Calculated properties

* clean (111) surface of rhodium, surface Rh atom (bonded to 9 Rh, and to 2 O of the adsorbate; 0.1 Å above the adsorbate-free surface's top heavy atom; one of 2 alike) beside intact adsorbed RuO4, θ = 1.01 nm⁻²: r2SCAN ΔSCF on r2SCAN+rVV10 geometries (remark: its lab check passed, but had no case like this; partly dissociated, with a bond stretched by over 18%; at best metastable, as a reacted form is lower) Rh 3d5/2 core-level binding energy relative to EF (calibrated against one experimental peak) 307.43 eV, Rh 3d5/2 core-level shift with respect to the substrate line 0.21 eV, ΔBE_initial(Rh 3d5/2) vs. substrate peak 0.14 eV, final-state contribution to the Rh 3d5/2 core-level shift relative to the substrate peak 0.07 eV
* the gas-phase addition MoO2F2 + HCHO → Mo(HCOO)(OH)F2: PW6B95-D3(BJ)//ωB97X-D3(BJ) (remark: not checked against measurements) enthalpy of the transition state at 298 K relative to the separated reactants for step 1 of 2 on the triplet pathway 252.3 kJ/mol